{"compound": "isolated Pd adatom on Hf(0001) at an A step (square microfacet)", "method": "DFT (PBEsol)", "shortest distance to an Hf atom at the bottom of the step [angstrom]": 2.65, "unsigned Hirshfeld atomic spin moment at the foot of the step [μB]": 0.00}